DFT results

Ir2CuAl in P4/mmm; DFT (r2SCAN); mass per unit volume: 15.04 g/cm³; nearest-neighbor distance averaged over all atoms: 2.573 Å; lattice parameter a: 4.203 Å; lattice parameter c: 2.969 Å; average nearest-neighbor distance at the 12-coordinate Ir site: 2.706 Å
tetragonal Zr2PdSi2 in P4/mbm, No. 127; DFT (r2SCAN); mass per unit volume: 6.763 g/cm³; nearest-neighbor distance averaged over all atoms: 2.540 Å; lattice parameter a: 6.465 Å; lattice parameter c: 4.053 Å; average nearest-neighbor distance at the 4-coordinate Pd site: 2.539 Å
monoclinic SiGeC3 in Cm, No. 8; hybrid DFT (HSE06); mass per unit volume: 4.436 g/cm³; nearest-neighbor distance averaged over all atoms: 1.741 Å; lattice parameter a: 15.67 Å; unit-cell edge length b: 3.051 Å; lattice parameter c: 4.461 Å; β (conventional cell): 106.3 °
rhombohedral NaSrSCl in R3m, No. 160; DFT (r2SCAN); mass per unit volume: 2.833 g/cm³; nearest-neighbor distance averaged over all atoms: 2.910 Å; lattice parameter a: 4.249 Å; lattice parameter c: 20.03 Å; average nearest-neighbor distance at the 6-coordinate Na site: 2.974 Å
cubic La2AgSn in Fm-3m, No. 225; DFT (r2SCAN); mass per unit volume: 7.088 g/cm³; nearest-neighbor distance averaged over all atoms: 3.373 Å; lattice parameter a: 7.790 Å; average nearest-neighbor distance at the 8-coordinate La site: 3.373 Å
orthorhombic Cu9Sn2Rh in Immm, No. 71; DFT (r2SCAN); mass per unit volume: 9.429 g/cm³; nearest-neighbor distance averaged over all atoms: 2.580 Å; lattice parameter a: 3.816 Å; unit-cell edge length b: 7.533 Å; lattice parameter c: 11.18 Å; average distance between Sn and its 12 nearest neighbours: 2.697 Å
tetragonal W2TiAl in P4_2/mmc, No. 131; DFT (r2SCAN); mass per unit volume: 11.84 g/cm³; nearest-neighbor distance averaged over all atoms: 2.558 Å; lattice parameter a: 5.038 Å; lattice parameter c: 4.892 Å; average nearest-neighbor distance at the 2-coordinate Ti site: 2.446 Å
Sc2AgSn in Fm-3m; DFT (r2SCAN); mass per unit volume: 6.224 g/cm³; nearest-neighbor distance averaged over all atoms: 3.016 Å; lattice parameter a: 6.964 Å; average nearest-neighbor distance at the 8-coordinate Sc site: 3.016 Å
tetragonal VPd6In in P4/mmm, No. 123; DFT (r2SCAN); mass per unit volume: 10.96 g/cm³; nearest-neighbor distance averaged over all atoms: 2.734 Å; lattice parameter a: 3.926 Å; lattice parameter c: 7.906 Å; average nearest-neighbor distance at the 12-coordinate V site: 2.739 Å
Cd5SSe3Te in Imm2; DFT (r2SCAN); mass per unit volume: 5.431 g/cm³; nearest-neighbor distance averaged over all atoms: 2.650 Å; lattice parameter a: 4.372 Å; unit-cell edge length b: 4.373 Å; lattice parameter c: 30.66 Å; average nearest-neighbor distance at the 4-coordinate Cd site: 2.672 Å
monoclinic TaP4 in C2/c, No. 15; DFT-PBEsol; mass per unit volume: 5.982 g/cm³; nearest-neighbor distance averaged over all atoms: 2.263 Å; lattice parameter a: 5.360 Å; unit-cell edge length b: 11.39 Å; lattice parameter c: 5.923 Å; β (conventional cell): 110.6 °
cubic InNiBi in F-43m, No. 216; DFT (r2SCAN); mass per unit volume: 9.762 g/cm³; nearest-neighbor distance averaged over all atoms: 2.765 Å; lattice parameter a: 6.384 Å; average nearest-neighbor distance at the 4-coordinate Bi site: 2.765 Å